{"formula": "Zn2SnO4 (P4122) with 12.5% of the Zn sites occupied by W (3.1×10²¹ cm⁻³)", "case": "periodically repeated neutral dopants, site with 6 O neighbors and point symmetry 2, r2SCAN lattice constants of the pristine host, no SOC", "xc": "HSE06 on r2SCAN geometries", "remark": "not checked against measurements; the valence band edge is ill-defined", "shift on doping of the fourth-lowest level into which the valence band edge splits (majority spin) [eV]": 9.481, "spectral weight of the fourth-lowest level into which the valence band edge splits (majority spin) [%]": 7}